Calculated properties

formula  system  theory  remark  result
Q³ α-cristobalite SiO2(101) surface (4.9 SiOH nm⁻²)  band of the bend of OH bonded to B (mixed with the B-O stretch of OH bonded to B; the lower in wavenumber of 2 such; one mode per cell) at the reacting site before the step B-O-H* + HfCl4 → B-O-HfCl3* + HCl (earlier: BCl3 binds at O-H and loses Cl as HCl, then H2O replaces the grafted group's Cl with OH, releasing HCl (twice)), lateral cell size 1.6 nm²  r2SCAN+rVV10  not checked against measurements  infrared band strength per cell for out-of-plane polarisation 14 km/mol
(10-10) face of GaN whose topmost Ga atoms each carry one NH2 and whose topmost N atoms each carry one H  band of the rock of NH2 bonded to Ga (2 modes per cell) at the reacting site before the step N-H* + SiMe3(NMe2) → N-SiMe3* + HNMe2, lateral cell size 1.0 nm²  DFT (PBEsol)  not checked against measurements  infrared band strength per cell for out-of-plane polarisation 0.7 km/mol
aminated monoclinic HfO2(001) bearing 3.8 μ-NH2 and 3.8 μ-OH per nm²  band of the O-H stretch of hydrogen-bonded OH bonded to three Hf (one mode per cell) at the reacting site after the step N-H* + HfCl4 → N-HfCl3* + HCl, lateral cell size 1.1 nm²  DFT (PBEsol)  not checked against measurements; the product may have lower forms; rough, from few k-points  in-plane infrared intensity Ix + Iy per cell 400 km/mol
adsorbate-free W(110)  band of the bend of CH bonded to two C and W (the 5th highest in wavenumber of 7 such; one mode per cell) at the reacting site after the step aniline → NHPh* + H* (aniline dissociates at a bond to H), lateral cell size 1.1 nm²  DFT (PBEsol)  not checked against measurements; the product may have lower forms  infrared band strength per cell for out-of-plane polarisation 4.9 km/mol
adsorbate-free Ru(0001)  band of the C-O stretch of O bonded to C and Ru (one mode per cell) at the reacting site after the step CoCp(CO)2 → Co(C5H5)(CO)* + CO*, lateral cell size 1.0 nm²  r2SCAN+rVV10  not checked against measurements; the product may have lower forms  infrared band strength per cell for out-of-plane polarisation 14 km/mol
(10-10) face of AlN whose topmost Al atoms each carry one NH2 and whose topmost N atoms each carry one H  band of the torsion of NH2 bonded to Al (mixed with the wag of NH2 bonded to Al; rock of NH2 bonded to Al; one mode per cell) at the reacting site before the step N-H* + HfCl4 → N-HfCl3* + HCl, lateral cell size 0.9 nm²  HSE06-D3(BJ)  not checked against measurements; this method's intensities are noisy here, and weak ones by twofold or more; less sure, as it couples to atoms that were held  infrared band strength per cell for out-of-plane polarisation 19 km/mol
otherwise H-terminated Si(111)  band of the scissor of SiH2 bonded to Cl and Si (one mode per cell) at the reacting site after the step SiH2Cl2(g) → SiH2Cl* + Cl* (at two neighbouring top atoms (bare Si and bare Si)), lateral cell size 1.2 nm²  r2SCAN+rVV10  not checked against measurements; the product may have lower forms  infrared band strength per cell for out-of-plane polarisation 12 km/mol
β-Si3N4(0001) functionalized with NH2 at 6.0/nm² and NH at 6.0/nm²  band of the antisymmetric N-H stretch of weakly hydrogen-bonded NH2 bonded to Si (3 modes per cell) at the reacting site before the step N-H* + Mo(NtBu)2(NMe2)2 → N-Mo(NtBu)2(NMe2)* + HNMe2, lateral cell size 1.5 nm²  rev-vdW-DF2  not checked against measurements  infrared band strength per cell for out-of-plane polarisation 11 km/mol
pristine (0001) facet of alpha-Al2O3  band of the C-H stretch of CH3 bonded to N (the lower in wavenumber of 2 such; 4 modes per cell) at the reacting site after the step SiMe2(NMe2)2 → SiMe2(NMe2)* + NMe2*, lateral cell size 1.4 nm²  r2SCAN+rVV10  not checked against measurements; other bonds also changed, which the equation doesn't show; the product may have lower forms  infrared band strength per cell for out-of-plane polarisation 120 km/mol
zinc-blende ZnS(110), with one H2S for each top Zn, a third of them split into SH and H  band of the bend of SH bonded to Si and Zn (mixed with the rock of CH3 bonded to Si; the higher in wavenumber of 2 such; one mode per cell) at the reacting site after the step S-H* + SiMe3(NMe2) → S-SiMe3* + HNMe2, 1.2 nm² cell  r2SCAN+rVV10  not checked against measurements; the product may have lower forms  infrared band strength per cell for out-of-plane polarisation 0.7 km/mol
H-covered (2×2)-In0.5Ga0.5P(001)  band of the P-Zn stretch of Zn bonded to C and P (mixed with the motion of the slab's own bonds; one mode per cell) at the reacting site after the step Zn(CH3)2(g) + H* → ZnCH3* + CH4(g) (at a surface P atom; with one H on each dimer), lateral cell size 1.3 nm²  DFT (PBEsol)  not checked against measurements; the product may have lower forms  infrared band strength per cell for out-of-plane polarisation 2.2 km/mol
amorphous InGaZnO4 surface with 6.9 OH groups per nm²  band of the antisymmetric deformation of SiH3 bonded to O (mixed with the bend of OH bonded to Ga and In; the higher in wavenumber of 2 such; one mode per cell) at the reacting site after the step O-H* + SiH3(NiPr2) → O-SiH3* + HNiPr2, lateral cell size 1.2 nm²  rev-vdW-DF2  not checked against measurements; one small patch, and a learned potential made the glass; the product may have lower forms  infrared band strength per cell for out-of-plane polarisation 0.0 km/mol
adsorbate-free Ir(111)  band of the rock of CH3 bonded to C (mixed with the wag of CH2 bonded to C and Ir; the 2nd highest in wavenumber of 3 such; 2 modes per cell) at the reacting site after the step ZnEt* → Zn* + Et* (earlier: ZnEt2 dissociates at its bond to Et), lateral cell size 1.0 nm²  rev-vdW-DF2  not checked against measurements; the product may have lower forms  infrared band strength per cell for out-of-plane polarisation 2.3 km/mol
otherwise H-terminated Ge(110)  band of the rock of SiH2 bonded to C and Ge (mixed with the rock of CH3 bonded to Si; one mode per cell) at the reacting site after the step SiH3CH3(g) → SiH2CH3* + H* (at two bonded surface atoms (bare Ge and bare Ge)), lateral cell size 1.4 nm²  r2SCAN+rVV10  not checked against measurements; the product may have lower forms  infrared band strength per cell for out-of-plane polarisation 0.2 km/mol
bare Mo(110)  band of the wag of H bonded to Mo and Si (one mode per cell) at the reacting site after the step SiH3(NiPr2) → SiH3* + NiPr2*, 1.1 nm² cell  r2SCAN+rVV10  not checked against measurements; the product may have lower forms  infrared band strength per cell for out-of-plane polarisation 0.0 km/mol
clean Si0.75Ge0.25(001)-2×1  band of the rock of PH2 bonded to Si (one mode per cell) at the reacting site after the step PH3(g) → PH2* + H* (at the two atoms of one dimer (bare Si and bare Si)), 2.4 nm² cell  DFT (PBEsol)  not checked against measurements; the product may have lower forms  infrared band strength per cell for out-of-plane polarisation 2.3 km/mol
Si0.5Ge0.5(100)-(2×1):H (one H bonded to each dimer atom)  band of the N-C stretch of CH2 bonded to C and N (mixed with the N-C stretch of CH3 bonded to N; the higher in wavenumber of 2 such; 3 modes per cell) at the reacting site after the step Si-H* + Hf(NEtMe)4 → Si-Hf(NEtMe)3* + HNEtMe, lateral cell size 1.2 nm²  r2SCAN+rVV10  not checked against measurements; one random arrangement of the alloy; the product may have lower forms  infrared band strength per cell for out-of-plane polarisation 22 km/mol
pristine InP(110)  band of the Mo-Cl stretch of Cl bonded to Mo (one mode per cell) at the reacting site after the step MoO2Cl2 → MoO2Cl* + Cl*, lateral cell size 1.5 nm²  rev-vdW-DF2  not checked against measurements; the product may have lower forms  infrared band strength per cell for out-of-plane polarisation 40 km/mol